With PBEsol, we obtain for Al<sub>2</sub>SiTe(110) (I-42d) (18.9 Å slab) an electron affinity χ of 4.44 eV.